[r²SCAN+rVV10] clean β-Ga₂O₃(010) surface, band of the rock of CH3 bonded to N (mixed with the antisymmetric deformation of CH3 bonded to N; the highest in wavenumber of 3 such; one mode per cell) at the reacting site after the step SiMe3(NMe2) → SiMe3* + NMe2*, 1.4 nm² supercell (remark: the product may have lower forms): band composition (share of the assigned motion) = 75 %
[r²SCAN+rVV10] α-cristobalite SiO2(101) with 4.9 single silanols per nm², band of the skeletal bend at Mo bonded to three N and O (mixed with the skeletal bend at N bonded to two C and Mo; 2 modes per cell) at the reacting site before the step O-Mo(NMe2)3* → O-MoH(NMe2)2* + MeN=CH2 (earlier: Mo(NMe2)4 binds at O-H and loses NMe2 as HNMe2), 1.6 nm² cell (remark: less sure, as it couples to atoms that were held): band composition (share of the assigned motion) = 40 %
[r²SCAN+rVV10] Ru(0001), with a quarter layer of O in hcp hollows (2×2), band of the bend of CH bonded to two C and Ru (mixed with the C-C stretch of CH bonded to two C and Ru; the 5th highest in wavenumber of 7 such; 2 modes per cell) at the reacting site after the step RuCp2 → Ru(C5H5)* + C5H5*, 1.0 nm² supercell (remark: the product may have lower forms): band composition (share of the assigned motion) = 52 %
[r²SCAN+rVV10] β-Si₃N₄(0001) covered with NH₂ (6.0 nm⁻²) and NH (6.0 nm⁻²), band of the bend of SiH bonded to two Cl and N (mixed with the bend of NH bonded to two Si; the higher in wavenumber of 2 such; one mode per cell) at the reacting site after the step N-H* + SiHCl3 → N-SiHCl2* + HCl, 1.5 nm² supercell (remark: the product may have lower forms): band composition (share of the assigned motion) = 73 %
[r²SCAN+rVV10] a-InGaZnO₄ terminated by OH at an areal density of 6.9 nm⁻², band of the rock of CH3 bonded to C (the 2nd highest in wavenumber of 3 such; 2 modes per cell) at the reacting site before the step O-SiH2(NHtBu)* + H2O → O-SiH2(OH)* + tBuNH2 (earlier: SiH2(NHtBu)2 binds at O-H and loses NHtBu as tBuNH2), 1.2 nm² supercell (remark: one small patch, and a learned potential made the glass): band composition (share of the assigned motion) = 79 %
[r²SCAN+rVV10] (0001)-oriented α-Al₂O₃ with a hydroxylated surface (15.3 bridging OH sites/nm²), band of the Al-O stretch of OH bonded to two Al (mixed with the Al-O stretch of OH bonded to two Al and Ru; one mode per cell) at the reacting site after the step O-H* + Ru(EtCp)2 → O-Ru(EtCp)* + EtCpH, 1.4 nm² supercell (remark: the product may have lower forms; less sure, as it couples to atoms that were held): band composition (share of the assigned motion) = 44 %